With r2SCAN+rVV10, we obtain for the band of the torsion of CH3 bonded to C (mixed with the Hf-N stretch of N bonded to two C and Hf; one mode per cell) at the reacting site before the step (O)2Hf(NEtMe)2* + H2O → (O)2Hf(NEtMe)(OH)* + HNEtMe (earlier: Hf(NEtMe)4 binds at O-H and loses NEtMe as HNEtMe, then the grafted group loses NEtMe as HNEtMe to another O-H) on amorphous SiO$_{2}$ with 4.1 OH/nm² (cell covering 1.5 square nanometres) (remark: one small patch, and a learned potential made the glass; less sure, as it couples to atoms that were held) a share of the assigned vibration in the band of 44 %.